Calculated properties

We ran DFT (r2SCAN) on intermetallic LiEuSn [P-6m2, no. 187] (remark: the magnetic order is undecided) and found that its net magnetization is 0.00 μB per atom.